Simulation summary

At the HSE06 level, triclinic GaAsSSe3 (No. 1) shows a formation enthalpy of -0.30 eV atom⁻¹.
According to HSE06, tetragonal cerium silver oxide (CeAgO) (No. 129) has a formation enthalpy of -2.26 eV atom⁻¹.
According to r2SCAN+D3(BJ), Sn2NbTe2 (I4/mmm) has a formation enthalpy of -0.02 eV atom⁻¹.
According to r2SCAN, BaIn2Te3Se (C2) has a formation enthalpy of -1.03 eV atom⁻¹.
According to r2SCAN+D3(BJ)-ATM, monoclinic GaAlS2Se (No. 8) (remark: doubtful: it includes the strain energy of another functional's geometry) has a formation enthalpy of -1.00 eV atom⁻¹.
At the AM05 level, Sn3Ge8Pb (P3m1) shows a formation enthalpy of 0.11 eV atom⁻¹.
At the HSE06 level, tetragonal intermetallic SrZnPt2Sn (No. 119) (remark: doubtful: it includes the strain energy of another functional's geometry) shows a formation enthalpy of -0.79 eV atom⁻¹.
According to r2SCAN, hexagonal intermetallic CaBe3 (No. 194) has a formation enthalpy of 0.22 eV atom⁻¹.